DFT results

Compound; Symmetry; System; Method; Result
ordered In0.5Ga0.5As; P3m1; -; PBEsol+D3(BJ); volume per atom 24.8 A^3/atom
ScAlN2; P4/mmm; at 6 GPa; PBE0; computed band-gap energy 2.51 eV